Simulation summary

PBEsol gives the Σ99 (557)[1-10] symmetric tilt grain boundary in diamond-cubic Si (remark: from thin grains and few k-points, so it can be tenths of an eV off; a lower structure may exist; the cell has a built-in field; may depend on the cell's size) a highest occupied level relative to the bulk VBM of -0.14 eV and an E_LUL − E_CBM,bulk of 0.04 eV.